Computed values

Calculations on amorphous AlN with one added Co atom (charge +1, mean over cells' lowest sites) with r²SCAN (remark: this method missed its lab check; a learned potential made the glass) yield a distance from Co to its nearest atom of 1.86 Å.

Calculations on amorphous WO3 with one added Co atom (charge +3, mean over cells' lowest sites) with r²SCAN (remark: this method missed its lab check; a learned potential made the glass) yield a distance from Co to its nearest atom of 1.76 Å.

With r²SCAN, we obtain for amorphous HfAl2O5 with one added Co atom (charge 0, mean over cells' lowest sites) (remark: this method missed its lab check; a learned potential made the glass) a distance from Co to its nearest atom of 1.98 Å.

With r²SCAN, we obtain for amorphous Sc2O3 with one added Co atom (charge +1, mean over cells' lowest sites) (remark: this method missed its lab check; a learned potential made the glass) a distance from Co to its nearest atom of 1.93 Å.